Computed values

| Crystal | Space group | Case | Theory | Result |
|---|---|---|---|---|
| tetragonal YRu2Cu2C | P4/mmm, No. 123 | - | HSE | density of electronic states g(E) within roughly 0.2 eV on either side of the Fermi level 0.427 states/eV per atom; modulus of rigidity (Hill average) 59.61 GPa; isotropic Young's modulus in the Voigt–Reuss–Hill (VRH) scheme 161.2 GPa; C11 380.2 GPa; C12 88.72 GPa; C13 121.3 GPa |
| trigonal ordered PtSe1.5Te0.5 | P3m1, No. 156 | -1% strain applied along the [1-100] axis | r2SCAN+rVV10 | density of electronic states g(E) within roughly 0.2 eV on either side of the Fermi level 0.255 states/eV per atom |
| tetragonal ZrPt6Al | P4/mmm, No. 123 | - | rMS-RPBEl | density of electronic states g(E) within roughly 0.2 eV on either side of the Fermi level 0.491 states/eV per atom |
| tetragonal YTiGe | P4/nmm, No. 129 | keeping the YZrGe lattice | MS0 | density of electronic states g(E) within roughly 0.2 eV on either side of the Fermi level 0.913 states/eV per atom |
| tetragonal CoIrAg | I4mm, No. 107 | - | WC | density of electronic states g(E) within roughly 0.2 eV on either side of the Fermi level 1.205 states/eV per atom; average vF 2.663 10⁵ m/s; electron spin polarization in an energy window around EF -8.24 %; largest single-site spin moment (m_max) 1.541 Bohr magnetons |
| TiTaNb2 | F-43m | on the lattice of TiTaW2 | GGA-PBEsol | density of electronic states g(E) within roughly 0.2 eV on either side of the Fermi level 1.635 states/eV per atom; average vF 4.432 10⁵ m/s; direction-averaged Drude plasma frequency 8.423 eV; direction-averaged ρλ 3.792 10⁻¹⁶ Ω m² |
| CuPdP | F-43m | - | DFT-LDA | density of electronic states g(E) within roughly 0.2 eV on either side of the Fermi level 0.479 states/eV per atom; average vF 7.953 10⁵ m/s; direction-averaged Drude plasma frequency 7.630 eV; direction-averaged ρλ 6.822 10⁻¹⁶ Ω m² |
| monoclinic Ta2Ti4CN2 | C2, No. 5 | - | HSE | density of electronic states g(E) within roughly 0.2 eV on either side of the Fermi level 0.483 states/eV per atom |
| cubic ScRhCuAl | F-43m, No. 216 | - | LAK | density of electronic states g(E) within roughly 0.2 eV on either side of the Fermi level 0.537 states/eV per atom; average vF 5.473 10⁵ m/s |
| cubic Pt2CuLi | Fm-3m, No. 225 | keeping the Pt2CuZn lattice | BEEF-vdW | density of electronic states g(E) within roughly 0.2 eV on either side of the Fermi level 0.723 states/eV per atom; average vF 3.531 10⁵ m/s |
| orthorhombic Hf3CO2 | Immm, No. 71 | biaxially strained by +1% in the (001) plane | HISS+SOC | density of electronic states g(E) within roughly 0.2 eV on either side of the Fermi level 0.218 states/eV per atom; strain energy 3.269 meV per atom; mean in-plane normal stress in the tension-positive convention 4.277 GPa |
| trigonal BaMgPd2Zn2 | P-3m1, No. 164 | - | GAM | density of electronic states g(E) within roughly 0.2 eV on either side of the Fermi level 0.478 states/eV per atom |
| MoRh | P4/mmm | - | HISS | density of electronic states g(E) within roughly 0.2 eV on either side of the Fermi level 0.369 states/eV per atom; average vF 9.626 10⁵ m/s |
| orthorhombic TaPt2 | Immm, No. 71 | P = 3 GPa | HSE | density of electronic states g(E) within roughly 0.2 eV on either side of the Fermi level 0.411 states/eV per atom; average vF 7.566 10⁵ m/s |
| orthorhombic TiNbMo | Imma, No. 74 | - | r²SCAN | density of electronic states g(E) within roughly 0.2 eV on either side of the Fermi level 1.083 states/eV per atom; direction-averaged Drude plasma frequency 4.571 eV; direction-averaged ρλ 9.771 10⁻¹⁶ Ω m² |
| rhombohedral MgZr2C | R-3m, No. 166 | - | PBEsol+SOC | density of electronic states g(E) within roughly 0.2 eV on either side of the Fermi level 0.429 states/eV per atom; average vF 3.387 10⁵ m/s |